Relaxed structures from a DFT study of the In vacancy at the P core of the 90° Shockley partial in InP (F-43m)

They can include metastable forms and reference structures, such as a clean host or a free molecule. Learned potentials proposed many of the starting structures, and made any amorphous part.

The defect in the dipole's cell (In287P288, charge -3), relaxed in r2SCAN:
575
Lattice="20.4103 -20.5032 0.021 22.9027 20.5032 -0.0398 0 0 16.707" pbc="T T T"
P 11.422 -10.666 0.022
P 18.958 -10.576 0.006
P 21.152 -7.562 0.002
P 28.292 -7.268 0.001
In 23.403 -6.452 0
In 8.96 -6.367 0.016
In 30.681 -6.439 0.022
P 23.695 -3.863 -0.005
P 30.78 -3.867 0.008
P 37.694 -3.928 0.001
P 8.854 -3.811 0.014
In 3.965 -2.97 0.006
In 18.954 -3.011 -0.004
P 19.369 -0.46 -0.009
In 8.183 0.415 0.034
In 1.109 0.451 0.003
P 36.885 2.942 -0.006
P 22.073 2.987 -0.011
In 17.376 3.895 -0.006
In 24.488 3.86 -0.013
P 17.44 6.442 0.004
P 24.6 6.419 -0.006
P 31.885 6.361 0.039
In 19.83 7.28 -0.005
In 27.021 7.265 0
In 34.315 7.255 -0.007
P 12.642 9.792 -0.014
P 19.841 9.833 0.003
P 27.055 9.827 -0.005
In 15.033 10.624 0.032
In 22.236 10.694 -0.009
In 29.477 10.686 0.008
P 29.443 13.248 -0.015
P 22.183 13.251 -0.015
In 17.388 14.027 -0.003
In 24.589 14.109 -0.021
In 19.639 17.503 -0.03
P 3.53 -0.438 0.066
In 31.868 3.782 0.114
P 15.004 13.175 0.088
In 14.551 0.588 0.194
In 33.178 -3.087 0.289
P 33.933 -0.616 0.901
In 12.057 0.596 1.458
P 36.005 -0.624 1.744
P 22.124 -10.578 1.822
P 12.76 -3.723 1.926
In 17.55 -9.877 1.97
In 20.023 -6.477 1.966
In 12.693 -6.307 2.025
P 30.049 -0.503 2.005
In 25.385 0.436 1.989
In 40.853 0.468 2.039
P 11.422 3.04 2.011
In 6.741 3.913 2.029
In 13.783 3.94 2.046
In 9.042 7.287 2.027
In 23.226 17.521 2.049
P 22.843 20.061 2.045
P 17.634 -17.496 2.087
In 20.044 -16.593 2.087
P 19.926 -14.064 2.069
P 27.065 -14.05 2.061
In 15.047 -13.25 2.084
In 22.313 -13.071 2.083
P 15.061 -10.68 2.091
P 29.435 -10.675 2.07
In 24.519 -9.872 2.074
In 31.839 -9.902 2.086
In 10.226 -9.764 2.115
P 31.84 -7.361 2.092
P 17.551 -7.283 2.092
P 24.696 -7.29 2.061
P 10.238 -7.176 2.102
In 27.071 -6.447 2.076
P 20.105 -3.875 2.095
P 27.222 -3.876 2.072
P 5.222 -3.814 2.106
In 36.512 -3.136 2.103
In 22.516 -2.989 2.065
In 29.608 -3.049 2.091
In 7.649 -2.91 2.14
In 15.301 -2.943 2.053
P 15.909 -0.445 2.116
P 22.95 -0.435 2.057
In 4.779 0.448 2.129
In 18.285 0.414 2.106
P 4.381 2.985 2.063
P 18.507 2.979 2.082
P 25.71 2.989 2.063
In 35.551 3.73 2.078
In 20.899 3.848 2.083
In 28.163 3.822 2.073
P 35.513 6.321 2.068
P 21.005 6.41 2.086
P 28.245 6.391 2.082
P 13.836 6.476 2.08
In 30.681 7.241 2.132
In 16.24 7.26 2.093
In 23.405 7.278 2.084
P 16.243 9.808 2.115
P 23.437 9.839 2.083
P 30.709 9.822 2.097
In 18.631 10.661 2.093
In 25.849 10.699 2.082
P 18.585 13.215 2.095
P 25.813 13.26 2.072
In 20.97 14.089 2.076
In 28.232 14.13 2.077
P 20.838 16.644 2.058
In 34.216 -6.542 2.222
P 7.232 -0.374 2.252
P 33.035 2.882 2.251
P 34.167 -4.002 2.41
In 32.347 0.416 2.646
P 12.319 -0.417 3.852
In 21.165 -9.887 4.04
In 28.826 0.421 4.038
In 37.093 0.435 3.993
In 18.722 -13.216 4.15
P 18.695 -10.67 4.149
P 25.828 -10.687 4.147
P 21.129 -7.298 4.146
P 13.874 -7.185 4.149
In 23.524 -6.437 4.141
In 11.657 -2.888 4.085
P 26.446 -0.447 4.128
P 39.57 -0.433 4.056
In 1.134 0.452 4.149
P 14.922 2.971 4.119
P 36.855 2.975 4.148
P 7.868 3.107 4.138
In 10.257 3.942 4.109
In 39.301 3.859 4.125
P 10.248 6.484 4.115
P 24.437 16.65 4.142
In 19.639 17.534 4.134
P 21.225 -17.51 4.174
In 23.623 -16.629 4.176
P 16.286 -14.094 4.173
P 23.488 -14.091 4.154
In 25.875 -13.233 4.169
P 11.428 -10.677 4.195
In 28.216 -9.877 4.161
In 13.859 -9.773 4.158
P 28.238 -7.331 4.167
In 30.643 -6.599 4.185
In 16.349 -6.391 4.151
In 9.04 -6.237 4.192
P 30.641 -4.071 4.164
P 23.682 -3.862 4.159
P 37.705 -3.902 4.204
P 16.439 -3.815 4.188
P 9.068 -3.63 4.198
In 3.94 -2.981 4.183
In 18.914 -2.991 4.163
In 26.077 -3.002 4.155
P 3.536 -0.444 4.173
P 19.366 -0.443 4.234
In 14.719 0.393 4.192
In 21.794 0.426 4.173
P 29.358 2.944 4.184
P 22.088 2.985 4.166
In 17.311 3.825 4.162
In 24.504 3.852 4.154
P 17.406 6.388 4.18
P 24.617 6.418 4.165
P 31.882 6.352 4.244
In 19.8 7.247 4.173
In 34.319 7.241 4.161
In 12.643 7.288 4.167
In 27.036 7.28 4.167
P 12.635 9.83 4.172
P 19.827 9.805 4.177
P 27.081 9.85 4.165
In 15.041 10.612 4.211
In 22.221 10.677 4.171
In 29.507 10.734 4.175
P 22.174 13.235 4.164
P 29.511 13.315 4.159
In 17.39 14.045 4.189
In 24.577 14.097 4.158
In 31.852 3.773 4.332
P 15.024 13.153 4.264
In 8.353 0.593 4.381
In 32.923 -3.126 4.489
P 32.253 -0.634 5.127
In 10.841 0.587 5.649
P 30.175 -0.634 5.95
P 36.128 -0.499 6.137
In 40.823 0.447 6.148
P 22.258 -10.682 6.245
In 17.514 -9.825 6.233
In 24.659 -9.846 6.245
In 19.974 -6.435 6.23
In 29.575 -3.131 6.236
In 22.528 -2.997 6.249
In 25.356 0.45 6.244
P 11.427 3.039 6.173
In 20.889 3.834 6.249
In 13.816 3.855 6.221
In 28.129 3.852 6.245
P 13.831 6.415 6.237
In 9.053 7.28 6.218
P 25.803 13.243 6.244
In 20.97 14.097 6.249
In 28.221 14.108 6.241
P 20.834 16.655 6.226
In 23.223 17.532 6.227
P 22.851 20.077 6.193
P 17.604 -17.51 6.26
In 20.028 -16.639 6.262
P 19.904 -14.092 6.261
P 27.074 -14.061 6.269
In 15.089 -13.214 6.261
In 22.321 -13.232 6.254
P 15.065 -10.651 6.254
P 29.439 -10.676 6.254
In 31.839 -9.88 6.287
In 10.228 -9.767 6.28
P 17.535 -7.26 6.251
P 24.694 -7.282 6.254
P 31.839 -7.337 6.298
P 10.237 -7.179 6.278
In 27.089 -6.465 6.26
In 12.689 -6.306 6.258
P 20.107 -3.864 6.252
P 27.186 -3.902 6.259
P 5.201 -3.843 6.263
P 12.746 -3.718 6.269
In 36.505 -3.046 6.277
In 7.617 -2.918 6.263
In 15.263 -2.925 6.295
P 6.988 -0.433 6.316
P 22.954 -0.447 6.261
In 4.621 0.436 6.296
In 18.126 0.42 6.305
P 4.376 2.987 6.252
P 18.484 2.974 6.255
P 25.691 3 6.254
In 6.748 3.896 6.255
In 35.644 3.851 6.277
P 20.999 6.399 6.259
P 28.234 6.414 6.263
P 35.563 6.409 6.253
In 16.224 7.243 6.27
In 23.402 7.265 6.252
In 30.668 7.267 6.307
P 16.238 9.794 6.297
P 23.433 9.827 6.256
P 30.704 9.841 6.272
In 18.63 10.647 6.266
In 25.846 10.683 6.253
P 18.592 13.2 6.267
In 34.228 -6.532 6.368
P 15.663 -0.38 6.416
P 33.221 2.942 6.432
P 34.19 -3.986 6.486
In 33.846 0.465 6.819
P 10.572 -0.438 8.027
In 29.12 0.429 8.192
In 37.363 0.412 8.173
In 25.885 -13.197 8.346
P 25.862 -10.649 8.348
In 28.261 -9.826 8.345
P 13.901 -7.231 8.328
In 16.356 -6.411 8.349
P 16.489 -3.85 8.345
P 23.69 -3.848 8.349
In 18.942 -3.007 8.349
In 26.092 -2.975 8.343
In 11.278 -2.906 8.26
P 19.366 -0.461 8.345
P 26.639 -0.439 8.261
P 39.749 -0.449 8.281
In 21.769 0.429 8.329
P 36.882 2.941 8.347
P 7.928 2.984 8.322
P 22.072 2.985 8.343
P 29.392 2.973 8.312
P 14.999 3.106 8.334
In 10.286 3.897 8.274
In 17.375 3.896 8.348
In 24.487 3.859 8.34
In 39.302 3.867 8.325
P 10.248 6.444 8.3
P 24.6 6.418 8.348
In 12.647 7.248 8.325
In 19.829 7.28 8.349
In 34.317 7.256 8.346
P 12.642 9.792 8.339
P 27.054 9.827 8.348
In 22.235 10.694 8.344
P 29.443 13.249 8.339
P 22.183 13.252 8.339
In 24.588 14.109 8.333
P 24.454 16.663 8.315
In 19.639 17.501 8.323
P 21.217 -17.515 8.357
In 23.616 -16.644 8.361
P 16.287 -14.083 8.361
P 23.504 -14.093 8.356
In 18.72 -13.226 8.36
P 11.424 -10.665 8.376
P 18.674 -10.67 8.357
In 13.865 -9.803 8.352
In 21.103 -9.834 8.354
P 21.129 -7.266 8.355
P 28.294 -7.267 8.354
In 8.96 -6.366 8.369
In 23.54 -6.422 8.353
In 30.689 -6.438 8.376
P 30.779 -3.866 8.361
P 37.694 -3.928 8.354
P 8.853 -3.811 8.368
In 3.965 -2.971 8.36
P 3.531 -0.438 8.419
In 1.108 0.441 8.356
In 8.184 0.411 8.388
P 17.439 6.443 8.357
P 31.887 6.361 8.393
In 27.021 7.265 8.354
P 19.84 9.833 8.357
In 15.034 10.624 8.385
In 29.477 10.686 8.362
P 15.004 13.175 8.441
In 17.387 14.027 8.35
In 14.549 0.588 8.548
In 31.869 3.781 8.467
In 33.178 -3.087 8.642
P 33.932 -0.616 9.253
In 12.056 0.596 9.813
P 36.004 -0.624 10.098
P 12.758 -3.721 10.281
In 25.384 0.436 10.347
P 17.628 -17.499 10.445
P 27.074 -14.056 10.423
P 15.048 -10.682 10.449
P 29.438 -10.676 10.435
In 31.844 -9.902 10.442
P 31.84 -7.361 10.447
P 24.708 -7.273 10.447
In 27.1 -6.437 10.443
In 12.691 -6.304 10.389
P 27.221 -3.87 10.431
In 22.523 -2.988 10.441
In 29.612 -3.047 10.447
In 15.295 -2.941 10.416
P 30.048 -0.502 10.359
P 22.947 -0.436 10.411
In 40.851 0.462 10.394
P 4.386 2.981 10.427
P 11.422 3.039 10.366
P 18.507 2.979 10.435
P 25.709 2.989 10.416
In 35.552 3.73 10.435
In 20.898 3.848 10.436
In 28.163 3.821 10.427
In 6.747 3.905 10.385
In 13.783 3.94 10.4
P 35.514 6.323 10.423
P 21.004 6.409 10.439
P 28.245 6.391 10.435
P 13.836 6.476 10.435
In 9.052 7.285 10.383
In 16.24 7.261 10.447
In 23.404 7.278 10.438
P 23.436 9.839 10.436
P 30.709 9.822 10.449
In 18.631 10.662 10.447
In 25.848 10.699 10.435
P 18.584 13.215 10.448
P 25.812 13.26 10.425
In 20.97 14.089 10.43
In 28.232 14.131 10.431
P 20.838 16.644 10.412
In 23.226 17.52 10.404
P 22.843 20.062 10.401
In 20.044 -16.625 10.452
P 19.915 -14.082 10.453
In 15.048 -13.257 10.459
In 22.329 -13.222 10.455
P 22.267 -10.673 10.46
In 10.226 -9.763 10.471
In 17.499 -9.835 10.479
In 24.668 -9.838 10.454
P 17.523 -7.262 10.456
P 10.237 -7.176 10.456
In 19.965 -6.436 10.476
P 20.1 -3.859 10.452
P 5.222 -3.814 10.46
In 36.512 -3.136 10.457
In 7.65 -2.911 10.495
P 15.908 -0.445 10.469
In 4.78 0.442 10.486
In 18.284 0.414 10.462
In 30.681 7.241 10.486
P 16.242 9.809 10.469
In 34.217 -6.542 10.576
P 7.234 -0.375 10.606
P 33.036 2.884 10.604
P 34.166 -4.001 10.763
In 32.348 0.416 11.001
P 12.319 -0.417 12.206
In 37.092 0.435 12.348
In 11.657 -2.888 12.443
P 39.57 -0.433 12.413
In 28.827 0.422 12.394
P 21.226 -17.51 12.541
In 23.624 -16.63 12.542
P 16.287 -14.093 12.539
In 25.876 -13.233 12.527
P 11.428 -10.677 12.548
In 28.217 -9.877 12.53
In 13.86 -9.772 12.54
P 28.238 -7.33 12.535
P 13.874 -7.185 12.507
In 30.643 -6.599 12.543
In 9.04 -6.237 12.549
P 30.641 -4.071 12.519
P 23.682 -3.862 12.526
P 16.439 -3.815 12.544
In 3.94 -2.981 12.539
In 18.914 -2.991 12.545
In 26.078 -3.002 12.522
P 3.537 -0.443 12.53
P 26.446 -0.447 12.484
In 14.719 0.393 12.547
In 21.793 0.426 12.532
In 1.135 0.453 12.507
P 29.358 2.944 12.537
P 14.922 2.971 12.473
P 22.088 2.985 12.518
P 36.855 2.975 12.503
P 7.868 3.108 12.497
In 17.311 3.825 12.516
In 10.258 3.942 12.465
In 24.504 3.852 12.508
In 39.301 3.859 12.49
P 17.406 6.388 12.533
P 24.617 6.418 12.518
P 10.249 6.484 12.474
In 19.8 7.247 12.526
In 34.319 7.241 12.52
In 12.643 7.288 12.523
In 27.036 7.28 12.52
P 12.635 9.83 12.529
P 19.827 9.805 12.531
P 27.081 9.85 12.518
In 22.221 10.677 12.525
In 29.507 10.734 12.529
P 22.174 13.235 12.518
P 29.511 13.315 12.512
In 17.39 14.045 12.542
In 24.577 14.097 12.512
P 24.437 16.65 12.496
In 19.639 17.534 12.489
P 23.489 -14.092 12.554
In 18.722 -13.216 12.561
P 18.695 -10.669 12.558
P 25.829 -10.687 12.553
P 21.129 -7.298 12.555
In 16.348 -6.392 12.566
In 23.524 -6.437 12.554
P 37.705 -3.902 12.558
P 9.068 -3.63 12.553
P 19.366 -0.443 12.587
P 31.882 6.352 12.597
In 15.041 10.612 12.565
P 15.024 13.154 12.618
In 21.167 -9.888 12.662
In 8.354 0.593 12.738
In 31.852 3.773 12.687
In 32.923 -3.125 12.843
P 32.254 -0.634 13.48
In 10.842 0.587 14.005
P 30.176 -0.635 14.304
P 36.128 -0.5 14.492
In 40.826 0.453 14.504
P 11.426 3.039 14.529
P 22.852 20.077 14.549
P 17.61 -17.507 14.618
In 20.028 -16.605 14.627
P 19.916 -14.072 14.646
P 27.065 -14.056 14.632
In 15.089 -13.206 14.636
In 22.306 -13.082 14.625
P 29.436 -10.676 14.619
P 15.08 -10.648 14.612
In 24.512 -9.879 14.624
In 31.834 -9.881 14.643
In 10.228 -9.768 14.636
P 17.564 -7.281 14.615
P 24.683 -7.298 14.641
P 10.237 -7.18 14.632
In 27.061 -6.473 14.626
In 12.692 -6.31 14.622
P 20.111 -3.881 14.609
P 27.188 -3.907 14.618
P 5.202 -3.844 14.617
P 12.748 -3.72 14.624
In 29.572 -3.132 14.592
In 22.521 -2.998 14.624
In 36.505 -3.046 14.631
In 7.616 -2.917 14.618
P 22.956 -0.446 14.615
In 25.356 0.451 14.601
P 4.372 2.992 14.617
P 18.485 2.974 14.608
P 25.691 3.001 14.607
In 20.89 3.834 14.603
In 6.743 3.904 14.611
In 13.816 3.855 14.575
In 28.129 3.852 14.599
In 35.644 3.852 14.635
P 13.83 6.414 14.592
P 21 6.4 14.612
P 28.234 6.414 14.616
P 35.563 6.408 14.608
In 16.224 7.242 14.624
In 9.043 7.281 14.575
In 23.403 7.265 14.605
P 23.434 9.827 14.609
P 30.704 9.841 14.624
In 18.63 10.647 14.619
In 25.846 10.683 14.606
P 18.592 13.2 14.62
P 25.803 13.243 14.597
In 20.97 14.097 14.603
In 28.221 14.108 14.595
P 20.834 16.655 14.58
In 23.223 17.533 14.582
In 17.568 -9.867 14.742
P 31.84 -7.337 14.654
In 20.033 -6.476 14.739
In 34.227 -6.532 14.722
In 15.268 -2.927 14.658
P 6.986 -0.432 14.671
In 4.62 0.443 14.653
In 18.128 0.42 14.662
In 30.668 7.267 14.661
P 16.239 9.794 14.651
P 34.19 -3.986 14.84
P 15.664 -0.381 14.769
P 33.221 2.941 14.786
P 22.118 -10.586 14.881
In 33.846 0.466 15.174
P 10.572 -0.438 16.382
In 29.12 0.431 16.546
In 37.364 0.414 16.526
In 11.279 -2.907 16.614
P 26.644 -0.44 16.613
P 39.75 -0.448 16.635
In 10.284 3.899 16.628
P 21.217 -17.51 16.71
In 23.604 -16.602 16.714
P 16.305 -14.076 16.715
P 23.475 -14.067 16.709
In 25.849 -13.174 16.699
In 18.715 -13.078 16.713
P 25.831 -10.634 16.702
In 13.869 -9.812 16.705
In 28.22 -9.829 16.699
P 13.91 -7.236 16.681
In 16.38 -6.429 16.703
P 16.497 -3.857 16.698
In 26.08 -2.976 16.696
In 21.77 0.43 16.682
P 7.925 2.987 16.676
P 29.393 2.975 16.666
P 15 3.106 16.688
In 39.305 3.884 16.678
P 10.245 6.445 16.654
In 12.643 7.248 16.679
P 24.455 16.663 16.669
